First-principles data

At the ωB97M-V/SMD//B3LYP-D4 level, the third transition state in the aqueous cleavage of the Ge-N bond of GeF3-NH2 (a cluster model of the oxidised surface of a nitride of Ge) by HF (3 further explicit waters, etchant at 1 mol/L, associative path; at this point: Ge-O forms) shows a Ge-N Wiberg bond order (bond to the leaving group) of 0.60, an intrinsic atomic orbital charge on the central Ge of 1.91 e, an intrinsic atomic orbital charge on the leaving N of -0.75 e and a Ge-O Wiberg bond order (forming bond) of 0.04.